{"compound": "a-SiO2 (4.1 F/nm²)", "system": "C atom (in C4H8O; bonded to H, O and C, and to O of the surface) of reacted butanal (inserted into a surface Si-O bond), areal coverage of 0.69 per square nanometer", "method": "HSE06 ΔSCF on r2SCAN+rVV10 geometries", "remark": "not checked against measurements; one small patch, and a learned potential made the glass; the surface is metastable, as it has a lower form; other products may be lower", "core-level C 1s binding-energy shift (relative to C bonded to H, O and C in gaseous butanal) [eV]": 0.55}